Calculated properties

We ran HSE06 on KV5S8 (No. 8) and found that its computed band gap is 1.37 eV.
We ran HSE06 on Cs2Y2ZrSe6 (C2/m) and found that its computed band gap is 2.22 eV.